r²SCAN+rVV10 gives MoYN₃ in Cmcm, #63 (remark: doubtful: it includes the strain energy of another functional's geometry) a formation energy per atom of -1.21 eV/atom.
optPBE-vdW gives Bi₂PtSr₆ in P6̄2m, #189 (remark: doubtful: it includes the strain energy of another functional's geometry) a formation energy per atom of -0.75 eV/atom.
HSE06 predicts that MoNi2Zn in P4/mmm (remark: doubtful: it includes the strain energy of another functional's geometry) has a formation energy per atom of -0.05 eV/atom.
r²SCAN gives AlAsO4 in Cmmm a formation energy per atom of -2.17 eV/atom. In experiments on AlAsO4 (P3121), the formation enthalpy is -1431.1 kJ/mol (298.15 K).
vdW-DF2 gives Mg5La4Y in P4/mmm (remark: doubtful: it includes the strain energy of another functional's geometry) a formation energy per atom of -0.12 eV/atom.
MS-PBEl predicts that Mg₃Si₂ in P4₃2₁2, #96 (remark: doubtful: it includes the strain energy of another functional's geometry) has a formation energy per atom of 0.02 eV/atom.
OFR2 predicts that TiTaO4 in P2/c (remark: doubtful: it includes the strain energy of another functional's geometry) has a formation energy per atom of -2.98 eV/atom.
GGA-PBEsol gives Ga₂In₃As₂Sb₃ in R3m, #160 a formation energy per atom of -0.12 eV/atom.